First-principles data

Cl on O's site next to Y on Zr's site in monoclinic ZrO2 (space group P21/c) (charge -1, spin 1/2, on the O site with 3 Zr at a mean 2.09 Å, about C1 symmetry, nucleus: Zr with 7 O at 2.06 to 2.29 Å, 5.56 Å from the atom with the most spin) was studied in PBEsol on HSE06 geometries (remark: not checked against measurements), where its quadrupole interaction constant eQV_zz/h for zirconium-91 equals -25.2 MHz.